crystal & symmetry & case & theory & theoretical min. direct gap [eV] \\
\hline
AlIn3Se6 & R3, rhombohedral & +0.75% biaxial strain in the (0001) plane & DFT-HSE06 & 0.611 \\